Pb2AlNbO6 (P4/mmm), +1.2% biaxial strain in the (110) plane | MACE-MPA-0 (machine-learned potential) | energy relative to the unstrained cell: 3.404 meV/atom | mean in-plane stress, positive in tension: 3.492 GPa
Fe6GaSn (P-6m2) | SevenNet-l3i5 (machine-learned potential) | shear modulus (Hill average): 43.69 GPa | Young's modulus (Hill average): 117.9 GPa | elastic constant C11: 189.8 GPa | elastic constant C12: 112.7 GPa | elastic constant C13: 87.76 GPa | elastic constant C33: 216.2 GPa
Ba2BiTaO6 (R-3), -3% biaxial strain in the (0001) plane, other dimensions held | r2SCAN | hole mass (harmonic mean over directions): 0.387 m_e
B3Bi3N8 (P-6) | PET-OMAD-S (machine-learned potential) (remark: without LO-TO splitting) | highest zone-center phonon: 1069 cm-1
Zr2Sn3O10 (Cmmm) | MACE-MPA-0 (machine-learned potential) | shear modulus (Hill average): 84.28 GPa | Young's modulus (Hill average): 218.7 GPa
GeSb2SeTe3 (R3m), +1.6% biaxial strain in the (0001) plane | rev-vdW-DF2 | energy relative to the unstrained cell: 3.316 meV/atom | mean in-plane stress, positive in tension: 1.069 GPa
rock salt barium telluride | GW (G₀W₀@PBEsol) | computed smallest direct gap: 3.042 eV
In2SeS (P63mc) | LDA | electron effective mass: 0.09 m_e
cristobalite-like boron phosphate, +0.75% biaxial strain in the (001) plane | PBEsol | lowest optical phonon at the zone centre (negative if imaginary): 221.2 cm⁻¹
ScAl3O6 (R3) | r2SCAN | electron effective mass: 2.62 m_e
Pb2InVO6 (Pmm2), +2% biaxial strain in the (001) plane | LDA | volume: 14 Å³/atom
AuAlTeSe (P4/nmm), -1.5% biaxial strain in the (001) plane | r2SCAN | computed band gap: 0.0 eV